DFT-PBEsol predicts that Na$_{2}$ZnSiSe$_{4}$ (I$\bar{4}$, tetragonal) has a hole effective mass m$_{h}$* harmonically averaged over directions of 0.497 m0.